First-principles data

r²SCAN gives CaLaIn (P63/mmc, no. 194) a number of electrons in occupied 5p states per In atom of 2.7 and a normalized first moment of the occupied In 5p projected density of states about EF of -1.20 eV.
r²SCAN predicts that Ba2Ga2Al3 (C2/m, no. 12) has a number of electrons in occupied 5p states per Ba atom of 6.0, a normalized first moment of the occupied Ba 5p projected density of states about EF of -13.69 eV, a number of electrons in occupied 4s states per Ga atom of 1.3, a normalized first moment of the occupied Ga 4s projected density of states about EF of -5.87 eV, a number of electrons in occupied 4p states per Ga atom of 2.5 and a normalized first moment of the occupied Ga 4p projected density of states about EF of -2.12 eV.